Simulation summary

1. CoPt<sub>2</sub>Pd (space group R-3m): HSE12 magnetic moment 0.8 μB per atom
2. CoNi<sub>2</sub>Cu<sub>5</sub>(11-20) slab (space group R3m), 6.2 Å film: r2SCAN meta-GGA magnetic moment 0.4 μB per atom